Calculated properties

At the r2SCAN level, Y3NiPd in R3, rhombohedral shows a volume of 23.6 Å³ per atom.

According to r2SCAN, Ti2Si3S in Cmcm has a volume of 14.6 Å³ per atom.